| Compound | Space group | Theory | Remark | E_f [eV atom⁻¹] | measured |
|---|---|---|---|---|---|
| monoclinic indium gallium aluminum arsenide InGa₂AlAs₄ | Cm, No. 8 | DFT-LDA | - | -0.3 | - |
| WMn3O8 | C2/m | r2SCAN meta-GGA | doubtful: it includes the strain energy of another functional's geometry | -2.1 | - |
| trigonal Ga₃NPSb | P3m1, No. 156 | PET-MAD-S 1.6 (machine-learned potential) | - | -0.1 | - |
| orthorhombic intermetallic RuAg | Cmmm, No. 65 | DFT (PBE) | doubtful: it includes the strain energy of another functional's geometry | 0.7 | - |
| Mn3Pd3AsP2 | P-62m | PET-OMat-S (machine-learned potential) | - | -0.3 | - |
| trigonal cadmium zinc oxide CdZnO₂ | P3m1, No. 156 | r2SCAN meta-GGA | - | -1.4 | - |
| hexagonal Ti₃SeS₂ | P6̄m2, No. 187 | PET-OMat-S (machine-learned potential) | - | -1.4 | - |
| monoclinic strontium tin sulfide SrSnS₂ | P2₁/c, No. 14 | PBE+D3 | doubtful: it includes the strain energy of another functional's geometry | -1.4 | - |
| rhombohedral lithium copper tantalum oxide LiCuTa₂O₆ | R3, No. 146 | r2SCAN meta-GGA | doubtful: it includes the strain energy of another functional's geometry | -2.6 | - |
| rock-salt vanadium nitride | Fm3̄m, No. 225 | TPSS | - | -1.0 | formation enthalpy -52 kcal/mol (298 K) |
| tetragonal GeTiO₄ | P4̄m2, No. 115 | DFT (PBE) | doubtful: it includes the strain energy of another functional's geometry | -2.1 | - |
| orthorhombic rubidium calcium iodide RbCaI₃ | Pnma, No. 62 | DFT (PBEsol) | - | -1.8 | - |
| tetragonal potassium tantalum niobium oxide K₃TaNb₂O₉ | P4/mmm, No. 123 | DFT (PBEsol) | - | -2.7 | - |
| monoclinic strontium silver copper oxide Sr₄AgCuO₈ | C2/m, No. 12 | DFT (PBE) | - | -1.7 | - |
| orthorhombic lead indium niobate | Amm2, No. 38 | revPBE | doubtful: it includes the strain energy of another functional's geometry | -1.7 | - |
| Pd3Au3Sn2 | R-3m | DFT (PBEsol) | - | -0.3 | - |